Simulation summary

AlBr5ClSc (P1, No. 1); PW91; hole effective mass (harmonic mean over directions) 0.759 m0
Al2As2Ga3P3 (Cm, No. 8); DFT-LDA; hole effective mass (harmonic mean over directions) 0.221 m0; excess enthalpy over a mechanical mixture of Cm Ga3Al2P5 and Cm Ga3Al2As5 9.997 meV atom⁻¹
Pb6SSe3Te2 (Cm, No. 8); DFT (PBE); hole effective mass (harmonic mean over directions) 0.396 m0; excess enthalpy over a mechanical mixture of Cm Pb2SSe and Cm Pb2TeSe 8.709 meV atom⁻¹; G_VRH 13.35 GPa; Young's modulus (Voigt–Reuss–Hill average) 33.96 GPa; highest Γ-point phonon frequency of the simulation cell 187.3 1/cm; Voigt-Reuss-Hill Poisson ratio ν_VRH 0.272
Ga4LiNa3S8 (P-4, No. 81); DFT-LDA; hole effective mass (harmonic mean over directions) 0.603 m0
BiSb2ScTe6 (Pm, No. 6), two-dimensional structure, number of layers: 1; PBE+D3(BJ); hole effective mass (harmonic mean over directions) 0.921 m0
GeS2Se2Si (P1, No. 1); DFT-LDA (remark: doubtful); hole effective mass (harmonic mean over directions) 0.460 m0
AgGaMg2Se4 (Pmn21, No. 31); r2SCAN meta-GGA; hole effective mass (harmonic mean over directions) 0.641 m0
BrCl5Cs2Ti (I4mm, No. 107); DFT-LDA; hole effective mass (harmonic mean over directions) 0.993 m0